[r2SCAN+rVV10] YSiF7 in Pmmn, #59: enthalpy of formation = -3.82 eV/atom
[r2SCAN+U] FeInO3 in P63mc, #186: crystallographic density D_x = 6.14 g cm⁻³, energy relative to the most stable decomposition products = 31 meV/atom
[DFT (PBEsol)] Re3Si(10-10) in R-3c, #167: surface energy = 2.55 J/m^2
[r2SCAN+U] Mn3WO6 in R3, #146 (remark: with a gain too small to trust): spin-spiral twist rate q = 198 ° per nm, spin-spiral period = 18 Å, spin-spiral turn angle between the closest neighbors that turn, measured from collinear alignment = 76 deg